First-principles data

At the PBEsol level, rhenium at the Σ11 (332)[1-10] symmetric tilt boundary of body-centered cubic Mo (Γ = 1/0.93 atoms/nm²) (remark: the same calculation in r2SCAN missed its lab check) shows a lowest segregation energy, referenced to a substitutional site in bulk Mo (negative values favour segregation) of -0.48 eV.